* ordered In0.5Al0.5P in P-4m2, substitutional Mn on the Al site: r²SCAN Bader charge of the Mn atom (defect charge +1) 1.02 e, Bader charge of the Mn atom (defect charge 0) 1.03 e, Bader charge of the Mn atom (defect charge -1) 1.02 e
* ordered In0.75Al0.25As in P-43m, Mn in an interstitial position, an ordered alloy: r2SCAN+rVV10 Bader charge of the Mn atom (defect charge +2) 0.92 e